Computed values

We ran RPBE + a Boltzmann size-effect model on LiPt7 (Fm-3m) (averaged over orientations, single crystal with fully diffuse surfaces) (remark: not checked against measurements; its bulk resistivity comes from a calculation that missed its lab check) and found that its electrical resistivity as a 5 nm thin film at 295 K is 17.4 μΩ·cm, its electrical resistivity as a 10 nm thin film at 295 K is 14.5 μΩ·cm, its electrical resistivity as a 20 nm thin film at 295 K is 13.0 μΩ·cm and its electrical resistivity as a 50 nm thin film at 295 K is 12.1 μΩ·cm. When CrB-type NbB (Cmcm) ((101) top surface, current in that plane and perpendicular to [10-1], single crystal with fully diffuse surfaces) is calculated with r2SCAN + a Boltzmann size-effect model (remark: not checked against measurements; its bulk resistivity comes from a calculation that missed its lab check), the electrical resistivity as a 5 nm thin film at 295 K is 19.5 μΩ·cm, the electrical resistivity as a 10 nm thin film at 295 K is 14.4 μΩ·cm and the electrical resistivity as a 20 nm thin film at 295 K is 11.5 μΩ·cm. We ran r2SCAN + a Boltzmann size-effect model on pentatitanium trisilicide (P6<sub>3</sub>/mcm) (single-crystalline, (10-10) top surface, in-plane current with I ⟂ [0001], specularity parameter p = 0 at all surfaces) (remark: not checked against measurements; its bulk resistivity comes from a calculation that missed its lab check) and found that its electrical resistivity as a 5 nm thin film at 295 K is 87.0 μΩ·cm, its electrical resistivity as a 10 nm thin film at 295 K is 73.2 μΩ·cm and its electrical resistivity as a 20 nm thin film at 295 K is 66.5 μΩ·cm. When YAu<sub>2</sub> (I4/mmm) (single-crystalline, (111) top surface, in-plane current with I ⟂ [1-10], specularity parameter p = 0 at all surfaces) is calculated with r2SCAN + a Boltzmann size-effect model (remark: not checked against measurements; its bulk resistivity comes from a calculation that missed its lab check), the electrical resistivity as a 5 nm thin film at 295 K is 20.9 μΩ·cm, the electrical resistivity as a 10 nm thin film at 295 K is 15.4 μΩ·cm and the electrical resistivity as a 20 nm thin film at 295 K is 12.3 μΩ·cm. When LaPt (Cmcm) (single-crystalline, (111) top surface, in-plane current with I ⟂ [1-10], specularity parameter p = 0 at all surfaces) is calculated with r2SCAN + a Boltzmann size-effect model (remark: not checked against measurements; its bulk resistivity comes from a calculation that missed its lab check), the electrical resistivity as a 5 nm thin film at 295 K is 27.8 μΩ·cm, the electrical resistivity as a 10 nm thin film at 295 K is 22.1 μΩ·cm and the electrical resistivity as a 20 nm thin film at 295 K is 19.1 μΩ·cm. When LiBi (P4/mmm) (averaged over orientations, single crystal with fully diffuse surfaces) is calculated with PBEsol + a Boltzmann size-effect model (remark: not checked against measurements; its bulk resistivity comes from a calculation that missed its lab check), the electrical resistivity as a 5 nm thin film at 295 K is 22.3 μΩ·cm, the electrical resistivity as a 10 nm thin film at 295 K is 16.4 μΩ·cm, the electrical resistivity as a 20 nm thin film at 295 K is 13.5 μΩ·cm and the electrical resistivity as a 50 nm thin film at 295 K is 11.8 μΩ·cm. When CaAg (Cmcm) (single-crystalline, (111) top surface, in-plane current with I ⟂ [1-10], specularity parameter p = 0 at all surfaces) is calculated with r2SCAN + a Boltzmann size-effect model (remark: not checked against measurements; its bulk resistivity comes from a calculation that missed its lab check), the electrical resistivity as a 5 nm thin film at 295 K is 28.0 μΩ·cm, the electrical resistivity as a 10 nm thin film at 295 K is 19.6 μΩ·cm and the electrical resistivity as a 20 nm thin film at 295 K is 15.0 μΩ·cm. We ran r2SCAN + a Boltzmann size-effect model on Nb<sub>2</sub>B<sub>3</sub> (Cmcm) (single-crystalline, (111) top surface, in-plane current with I ⟂ [10-1], specularity parameter p = 0 at all surfaces) (remark: not checked against measurements; its bulk resistivity comes from a calculation that missed its lab check) and found that its electrical resistivity as a 5 nm thin film at 295 K is 30.8 μΩ·cm, its electrical resistivity as a 10 nm thin film at 295 K is 23.8 μΩ·cm and its electrical resistivity as a 20 nm thin film at 295 K is 20.0 μΩ·cm. We ran r2SCAN + a Boltzmann size-effect model on tetragonal diplatinum silicide (single-crystalline, (101) top surface, in-plane current with I ⟂ [010], specularity parameter p = 0 at all surfaces) (remark: not checked against measurements; its bulk resistivity comes from a calculation that missed its lab check) and found that its electrical resistivity as a 5 nm thin film at 295 K is 13.7 μΩ·cm, its electrical resistivity as a 10 nm thin film at 295 K is 9.18 μΩ·cm and its electrical resistivity as a 20 nm thin film at 295 K is 6.62 μΩ·cm. We ran r2SCAN + a Boltzmann size-effect model on tetragonal tin monophosphide ((111) surface orientation, [1-10] transport direction, no grain boundaries, purely diffuse surface scattering) (remark: not checked against measurements; its bulk resistivity comes from a calculation that missed its lab check) and found that its electrical resistivity as a 5 nm thin film at 295 K is 10.6 μΩ·cm, its electrical resistivity as a 10 nm thin film at 295 K is 8.43 μΩ·cm and its electrical resistivity as a 20 nm thin film at 295 K is 7.22 μΩ·cm. When Ni2ScAl (Fm-3m) (averaged over orientations, single crystal with fully diffuse surfaces) is calculated with RPBE + a Boltzmann size-effect model (remark: not checked against measurements; its bulk resistivity comes from a calculation that missed its lab check), the electrical resistivity as a 5 nm thin film at 295 K is 24.6 μΩ·cm, the electrical resistivity as a 10 nm thin film at 295 K is 19.1 μΩ·cm, the electrical resistivity as a 20 nm thin film at 295 K is 16.4 μΩ·cm and the electrical resistivity as a 50 nm thin film at 295 K is 14.9 μΩ·cm. We ran r2SCAN + a Boltzmann size-effect model on MgCuSn (F-43m) ((001) top surface, current in that plane and perpendicular to [110], single crystal with fully diffuse surfaces) (remark: not checked against measurements; its bulk resistivity comes from a calculation that missed its lab check) and found that its electrical resistivity as a 5 nm thin film at 295 K is 15.5 μΩ·cm, its electrical resistivity as a 10 nm thin film at 295 K is 11.2 μΩ·cm and its electrical resistivity as a 20 nm thin film at 295 K is 8.57 μΩ·cm. We ran r2SCAN + a Boltzmann size-effect model on Ti<sub>2</sub>Rh (I4/mmm) ((101) surface orientation, [010] transport direction, no grain boundaries, purely diffuse surface scattering) (remark: not checked against measurements; its bulk resistivity comes from a calculation that missed its lab check) and found that its electrical resistivity as a 5 nm thin film at 295 K is 26.1 μΩ·cm, its electrical resistivity as a 10 nm thin film at 295 K is 17.2 μΩ·cm and its electrical resistivity as a 20 nm thin film at 295 K is 12.5 μΩ·cm. When L12 ScRh<sub>3</sub> ((110) surface orientation, [001] transport direction, no grain boundaries, purely diffuse surface scattering) is calculated with r2SCAN + a Boltzmann size-effect model (remark: not checked against measurements; its bulk resistivity comes from a calculation that missed its lab check), the electrical resistivity as a 5 nm thin film at 295 K is 22.3 μΩ·cm, the electrical resistivity as a 10 nm thin film at 295 K is 18.3 μΩ·cm and the electrical resistivity as a 20 nm thin film at 295 K is 16.1 μΩ·cm. We ran r2SCAN + a Boltzmann size-effect model on Pd<sub>2</sub>B (Pnnm) ((101) surface orientation, [010] transport direction, no grain boundaries, purely diffuse surface scattering) (remark: not checked against measurements; its bulk resistivity comes from a calculation that missed its lab check) and found that its electrical resistivity as a 5 nm thin film at 295 K is 16.0 μΩ·cm, its electrical resistivity as a 10 nm thin film at 295 K is 12.0 μΩ·cm and its electrical resistivity as a 20 nm thin film at 295 K is 9.87 μΩ·cm. When L10 PtZn (no grain boundaries, completely diffuse surface scattering, orientation average) is calculated with r2SCAN + a Boltzmann size-effect model (remark: not checked against measurements; its bulk resistivity comes from a calculation that missed its lab check), the electrical resistivity as a 5 nm thin film at 295 K is 12.5 μΩ·cm, the electrical resistivity as a 10 nm thin film at 295 K is 8.30 μΩ·cm, the electrical resistivity as a 20 nm thin film at 295 K is 5.91 μΩ·cm and the electrical resistivity as a 50 nm thin film at 295 K is 4.29 μΩ·cm. When ordered PtCd<sub>0.5</sub>Zn<sub>0.5</sub> (P4/mmm) (single-crystalline, (101) top surface, in-plane current with I ⟂ [010], specularity parameter p = 0 at all surfaces) is calculated with r2SCAN + a Boltzmann size-effect model (remark: not checked against measurements; its bulk resistivity comes from a calculation that missed its lab check), the electrical resistivity as a 5 nm thin film at 295 K is 8.68 μΩ·cm, the electrical resistivity as a 10 nm thin film at 295 K is 6.14 μΩ·cm and the electrical resistivity as a 20 nm thin film at 295 K is 4.67 μΩ·cm. When calcium nickel nitride (P4<sub>2</sub>/mmc) ((100) surface orientation, [010] transport direction, no grain boundaries, purely diffuse surface scattering) is calculated with r2SCAN + a Boltzmann size-effect model (remark: not checked against measurements; its bulk resistivity comes from a calculation that missed its lab check), the electrical resistivity as a 5 nm thin film at 295 K is 5.92 μΩ·cm, the electrical resistivity as a 10 nm thin film at 295 K is 4.33 μΩ·cm and the electrical resistivity as a 20 nm thin film at 295 K is 3.49 μΩ·cm. When δ-Ni<sub>2</sub>Al<sub>3</sub> ((10-10) surface orientation, [-12-10] transport direction, no grain boundaries, purely diffuse surface scattering) is calculated with r2SCAN + a Boltzmann size-effect model (remark: not checked against measurements; its bulk resistivity comes from a calculation that missed its lab check), the electrical resistivity as a 5 nm thin film at 295 K is 15.8 μΩ·cm, the electrical resistivity as a 10 nm thin film at 295 K is 10.6 μΩ·cm and the electrical resistivity as a 20 nm thin film at 295 K is 7.66 μΩ·cm. We ran PBEsol + a Boltzmann size-effect model on CrB-type tantalum monoboride (no grain boundaries, completely diffuse surface scattering, orientation average) (remark: not checked against measurements; its bulk resistivity comes from a calculation that missed its lab check) and found that its electrical resistivity as a 5 nm thin film at 295 K is 22.0 μΩ·cm, its electrical resistivity as a 10 nm thin film at 295 K is 15.7 μΩ·cm, its electrical resistivity as a 20 nm thin film at 295 K is 12.2 μΩ·cm and its electrical resistivity as a 50 nm thin film at 295 K is 9.93 μΩ·cm. When Mo3B2 (P4/mbm) (averaged over orientations, single crystal with fully diffuse surfaces) is calculated with PBEsol + a Boltzmann size-effect model (remark: not checked against measurements; its bulk resistivity comes from a calculation that missed its lab check), the electrical resistivity as a 5 nm thin film at 295 K is 30.1 μΩ·cm, the electrical resistivity as a 10 nm thin film at 295 K is 25.4 μΩ·cm, the electrical resistivity as a 20 nm thin film at 295 K is 23.1 μΩ·cm and the electrical resistivity as a 50 nm thin film at 295 K is 21.8 μΩ·cm. When TiPt<sub>8</sub> (I4/mmm) ((001) surface orientation, [100] transport direction, no grain boundaries, purely diffuse surface scattering) is calculated with r2SCAN + a Boltzmann size-effect model (remark: not checked against measurements; its bulk resistivity comes from a calculation that missed its lab check), the electrical resistivity as a 5 nm thin film at 295 K is 21.4 μΩ·cm, the electrical resistivity as a 10 nm thin film at 295 K is 17.3 μΩ·cm and the electrical resistivity as a 20 nm thin film at 295 K is 15.0 μΩ·cm. When tungsten aluminium boride (Cmcm) (single-crystalline, (110) top surface, in-plane current with I ⟂ [001], specularity parameter p = 0 at all surfaces) is calculated with r2SCAN + a Boltzmann size-effect model (remark: not checked against measurements; its bulk resistivity comes from a calculation that missed its lab check), the electrical resistivity as a 5 nm thin film at 295 K is 129 μΩ·cm, the electrical resistivity as a 10 nm thin film at 295 K is 93.4 μΩ·cm and the electrical resistivity as a 20 nm thin film at 295 K is 73.8 μΩ·cm. We ran r2SCAN + a Boltzmann size-effect model on SrCu<sub>2</sub>Ga (R-3m) (single-crystalline, (10-10) top surface, in-plane current with I ⟂ [-12-10], specularity parameter p = 0 at all surfaces) (remark: not checked against measurements; its bulk resistivity comes from a calculation that missed its lab check) and found that its electrical resistivity as a 5 nm thin film at 295 K is 147 μΩ·cm, its electrical resistivity as a 10 nm thin film at 295 K is 118 μΩ·cm and its electrical resistivity as a 20 nm thin film at 295 K is 99.5 μΩ·cm. When LiPt (P-6m2) (single-crystalline, (10-10) top surface, in-plane current with I ⟂ [-12-10], specularity parameter p = 0 at all surfaces) is calculated with r2SCAN + a Boltzmann size-effect model (remark: not checked against measurements; its bulk resistivity comes from a calculation that missed its lab check), the electrical resistivity as a 5 nm thin film at 295 K is 47.0 μΩ·cm, the electrical resistivity as a 10 nm thin film at 295 K is 31.0 μΩ·cm and the electrical resistivity as a 20 nm thin film at 295 K is 21.8 μΩ·cm. We ran r2SCAN + a Boltzmann size-effect model on bcc elemental magnesium ((110) surface orientation, [1-11] transport direction, no grain boundaries, purely diffuse surface scattering) (remark: the phonons aren't converged; the lattice has imaginary phonons at 295 K in one or more functionals) and found that its electrical resistivity as a 5 nm thin film at 295 K is 13.5 μΩ·cm, its electrical resistivity as a 10 nm thin film at 295 K is 10.1 μΩ·cm and its electrical resistivity as a 20 nm thin film at 295 K is 8.11 μΩ·cm. We ran r2SCAN + a Boltzmann size-effect model on gamma2′-AuCd (single-crystalline, (101) top surface, in-plane current with I ⟂ [010], specularity parameter p = 0 at all surfaces) (remark: not checked against measurements; its bulk resistivity comes from a calculation that missed its lab check) and found that its electrical resistivity as a 5 nm thin film at 295 K is 16.7 μΩ·cm, its electrical resistivity as a 10 nm thin film at 295 K is 12.2 μΩ·cm and its electrical resistivity as a 20 nm thin film at 295 K is 9.80 μΩ·cm. When MgAlSi (Pnma) ((001) surface orientation, [010] transport direction, no grain boundaries, purely diffuse surface scattering) is calculated with r2SCAN + a Boltzmann size-effect model (remark: not checked against measurements; its bulk resistivity comes from a calculation that missed its lab check), the electrical resistivity as a 5 nm thin film at 295 K is 19.8 μΩ·cm, the electrical resistivity as a 10 nm thin film at 295 K is 14.3 μΩ·cm and the electrical resistivity as a 20 nm thin film at 295 K is 11.3 μΩ·cm. When Ag<sub>2</sub>ScAl (Fm-3m) (single-crystalline, (111) top surface, in-plane current with I ⟂ [10-1], specularity parameter p = 0 at all surfaces) is calculated with r2SCAN + a Boltzmann size-effect model (remark: not checked against measurements; its bulk resistivity comes from a calculation that missed its lab check), the electrical resistivity as a 5 nm thin film at 295 K is 36.0 μΩ·cm, the electrical resistivity as a 10 nm thin film at 295 K is 26.4 μΩ·cm and the electrical resistivity as a 20 nm thin film at 295 K is 21.5 μΩ·cm. We ran r2SCAN + a Boltzmann size-effect model on γ-titanium monoaluminide (P4/mmm) (single-crystalline, (001) top surface, in-plane current with I ⟂ [100], specularity parameter p = 0 at all surfaces) (remark: not checked against measurements; its bulk resistivity comes from a calculation that missed its lab check) and found that its electrical resistivity as a 5 nm thin film at 295 K is 19.5 μΩ·cm, its electrical resistivity as a 10 nm thin film at 295 K is 16.7 μΩ·cm and its electrical resistivity as a 20 nm thin film at 295 K is 15.4 μΩ·cm. When hcp zinc metal (P6<sub>3</sub>/mmc) ((10-10) surface orientation, [-12-10] transport direction, no grain boundaries, purely diffuse surface scattering) is calculated with r2SCAN + a Boltzmann size-effect model, the electrical resistivity as a 5 nm thin film at 295 K is 11.9 μΩ·cm, the electrical resistivity as a 10 nm thin film at 295 K is 9.95 μΩ·cm and the electrical resistivity as a 20 nm thin film at 295 K is 8.68 μΩ·cm. We ran RPBE + a Boltzmann size-effect model on Ti2InC (P63/mmc) (averaged over orientations, single crystal with fully diffuse surfaces) (remark: not checked against measurements; its bulk resistivity comes from a calculation that missed its lab check) and found that its electrical resistivity as a 5 nm thin film at 295 K is 60.2 μΩ·cm, its electrical resistivity as a 10 nm thin film at 295 K is 42.0 μΩ·cm, its electrical resistivity as a 20 nm thin film at 295 K is 32.0 μΩ·cm and its electrical resistivity as a 50 nm thin film at 295 K is 25.6 μΩ·cm.